Computed values

According to GGA-PBEsol, Mo2W3 (C2/m) has a mean distance from the Mo site to its 14 nearest neighbours of 2.904 Å.